Computed values

Calculations on monoclinic AlAs2Ga3NSb in #6 with r2SCAN+D4 yield a mean density of states in a window of roughly ±0.4 eV centred on EF of 0.087 states/eV per atom and a formation energy referenced to the Pm phases of Ga3AlNAs3 and Ga3AlNSb3 of 25.70 meV/atom.

With HISS, we obtain for tetragonal iron disilicide in #123 (-0.8% biaxial strain in the (001) plane) a mean density of states in a window of roughly ±0.2 eV centred on EF of 0.215 states/eV per atom, a Fermi velocity averaged over the Fermi surface of 3.646 10⁵ m/s, a strain-induced change in total energy of 2.404 meV/atom and a direction-averaged in-plane stress σip (positive for tension) of -4.176 GPa.

With MS1, we obtain for tetragonal Ta2W3Zr in #123 (on the lattice of ZrTa2Nb3) a calculated electronic band gap of 0.00 eV.

With rigid-ion Morse (force field), we obtain for cubic barium zirconium oxide in #221 (+2% uniaxial strain along [001], other dimensions held) a strain-induced change in total energy of 6.364 meV/atom and an applied uniaxial stress (σ > 0 for tension) of 6.608 GPa.